At the SG4 level, a tin-on-indium substitution (SnIn) (site 2 of 2) in In2Ga6AsSb7 [#1] (1-in-6 replacement) shows a theoretical ε(lowest unoccupied) − ε(highest occupied) of 0.000 eV.

According to PBEsol+U, rocksalt CdS [#225] has a theoretical ε(lowest unoccupied) − ε(highest occupied) of 0.121 eV.

According to vdW-DF, a neutral N vacancy (site 2 of 2) in In3NP2 [P3m1] (36-atom cell) has a theoretical ε(lowest unoccupied) − ε(highest occupied) of 0.000 eV.

At the DFT (r2SCAN) level, Ga substituting for Zn (site 2 of 5) in MgZn5Te6 [P3m1] (1 in 15) shows a theoretical ε(lowest unoccupied) − ε(highest occupied) of 0.000 eV.

At the hybrid DFT (HSE06) level, a tungsten-on-cadmium substitution (WCd) in Cu2CdSnTe4 [#121] (1-in-4 replacement) (remark: doubtful: the result may have an error that comes from the set-up or the analysis) shows a theoretical ε(lowest unoccupied) − ε(highest occupied) of 0.000 eV.

At the vdW-DF3-opt1 level, Bi2Te2S [P-1] shows a theoretical ε(lowest unoccupied) − ε(highest occupied) of 0.164 eV.

At the hybrid DFT (HSE06) level, La3CrAlS7 [#173] shows a theoretical ε(lowest unoccupied) − ε(highest occupied) of 1.805 eV and a largest local magnetic moment (spin contribution) of 3.597 μB.

According to vdW-DF3-opt1, Cd7HgS7Se [R3m] has a theoretical ε(lowest unoccupied) − ε(highest occupied) of 0.048 eV.

According to LAK, an indium-on-magnesium substitution (InMg) in Mg2Si [#225] (1-in-16 replacement) has a theoretical ε(lowest unoccupied) − ε(highest occupied) of 0.000 eV.

At the hybrid DFT (HSE06) level, Sb substituting for Te (site 4 of 6) in Zn7SeTe6 [R3m] (1 in 18) shows a theoretical ε(lowest unoccupied) − ε(highest occupied) of 0.000 eV.

At the DD-PBE0 level, an antimony-on-phosphorus substitution (SbP) in WZ InP (25% Sb substitution) shows a theoretical ε(lowest unoccupied) − ε(highest occupied) of 0.000 eV.

According to PBEsol+D3(BJ), CsNa2Bi [#164] has a theoretical ε(lowest unoccupied) − ε(highest occupied) of 0.000 eV.

At the hybrid DFT (HSE06) level, a tin-on-gallium substitution (SnGa) (site 2 of 3) in Ga3AlAs2Sb2 [#1] (1-in-12 replacement) shows a theoretical ε(lowest unoccupied) − ε(highest occupied) of 0.000 eV.

According to hybrid DFT (HSE06), stannite-type Cu2ZnGeTe4 has a theoretical ε(lowest unoccupied) − ε(highest occupied) of 0.393 eV.

At the vdW-DF3-opt2 level, Zn substituting for Cd in Ag2CdSnSTe3 [Cm] (1 in 4) (remark: doubtful: the k-points may have missed a band edge, or a crossing of bands) shows a theoretical ε(lowest unoccupied) − ε(highest occupied) of 0.037 eV.

At the hybrid DFT (HSE06) level, an indium-on-thallium substitution (InTl) in Li2AgTlCl6 [#146] (1-in-4 replacement) shows a theoretical ε(lowest unoccupied) − ε(highest occupied) of 2.680 eV.

According to DFT (PBEsol), a neutral vacancy on the boron sublattice (VB) (next to 3 P and 1 Sb) in B4PAsSb2 [#160] (32-atom simulation cell) has a theoretical ε(lowest unoccupied) − ε(highest occupied) of 0.000 eV.

At the DD-RSH-CAM level, Ca substituting for La (8-fold site) in La2SiO5 [P21/c] (1 in 8) shows a theoretical ε(lowest unoccupied) − ε(highest occupied) of 4.442 eV, a net spin magnetic moment per cell of 1 μB and a largest local magnetic moment (spin contribution) of 0.903 μB.

At the hybrid DFT (HSE06) level, a lead-on-aluminum substitution (PbAl) (next to 3 C) in Al6C3N2 [#166] (1-in-18 replacement) shows a theoretical ε(lowest unoccupied) − ε(highest occupied) of 0.000 eV.

At the hybrid DFT (HSE06) level, AlCo7Si8 [#1] (long dopant–dopant distance) shows a theoretical ε(lowest unoccupied) − ε(highest occupied) of 0.000 eV.

At the r2SCAN+D3(BJ)-ATM level, Mg substituting for Al (site 1 of 2) in Ga3Al2N4P [Cm] (1 in 6) shows a theoretical ε(lowest unoccupied) − ε(highest occupied) of 0.000 eV.

According to DFT (PBEsol), a copper-on-zinc substitution (CuZn) in a sheet of ZnIn2Se4 (1-in-4 replacement) (remark: doubtful: the moment doesn't fit the electron count, so bands are partly filled on this k-mesh) has a theoretical ε(lowest unoccupied) − ε(highest occupied) of 0.000 eV.

According to hybrid DFT (HSE06), a neutral Te-on-Se antisite (next to 4 Hg) in CdHg5Se2Te4 [Cm] (36-atom cell) has a theoretical ε(lowest unoccupied) − ε(highest occupied) of 0.091 eV.

At the DFT (LDA) level, a silver-on-tin substitution (AgSn) in rhombohedral CdSnO3 (25% Ag substitution) shows a theoretical ε(lowest unoccupied) − ε(highest occupied) of 0.170 eV.